trigonal SnHfS₂Se₂ (space group P3m1), -1.5% (0001) biaxial strain by PBE+D3(BJ) -> calculated smallest direct gap 1.132 eV
orthorhombic AlB₃N₄ (space group Imm2) by PBE+D2 -> calculated smallest direct gap 2.775 eV
tetragonal TiSnBa₂O₆ (space group P4/mmm), at p = 4 GPa by HSE06 -> calculated smallest direct gap 3.404 eV
cubic SnTiSr₂O₆ (space group Fm3̄m), uniaxially strained by -1.6% along [110] by PBE -> calculated smallest direct gap 3.126 eV
tetragonal ordered CuAl₀.₅Ga₀.₅S₂ (space group I4̄), -3% (001) biaxial strain by r2SCAN+D4 -> calculated smallest direct gap 1.935 eV
trigonal ordered Sn₀.₂₅Si₀.₇₅C (space group P3m1), +1.5% (0001) biaxial strain by HSE06@PBE -> calculated smallest direct gap 3.650 eV
monoclinic thorium titanate (ThTi₂O₆) (space group C2/m), uniaxially strained by +1% along [001] by HSE03 -> calculated smallest direct gap 4.691 eV
Ge5Si (space group Imm2), -2% uniaxial strain along [100] by r²SCAN -> calculated smallest direct gap 0.827 eV